First-principles data

hafnia [Pca2_1], La_Hf-Si_Hf, charge 0, spin 1/2, about C1 symmetry, nucleus: Hf with 7 O at 2.06 to 2.20 Å, 2.14 Å from the atom with the most spin by PBEsol on HSE06 geometries (remark: a lower, rearranged state exists; the electron may be partly the host's own; the isotropic part lacks core polarization) -> Hf-177 isotropic HFCC -11.9 MHz, dipolar ¹⁷⁷Hf hyperfine coupling constant T (A∥ = a_iso + 2T) -0.41 MHz
HZO [Pc], Si_Hf-W_Hf, polar orthorhombic phase, Hf and Zr in alternate (001) planes, charge +1, spin 1/2, about C1 symmetry, nucleus: Hf with 7 O at 2.02 to 2.29 Å, 3.75 Å from the atom with the most spin by DD-PBE0 on HSE06 geometries (remark: hardly checked against measurements for such a metal; the isotropic part lacks core polarization) -> Hf-177 isotropic HFCC 4.52 MHz, dipolar ¹⁷⁷Hf hyperfine coupling constant T (A∥ = a_iso + 2T) 0.45 MHz